Compound; Space group; System; Theory; Theoretical band-gap energy [eV]
stannite Cu2CdSiTe4; I-42m; -4.5% biaxial strain in the (100) plane, other dimensions held; GGA-PBEsol; 0.48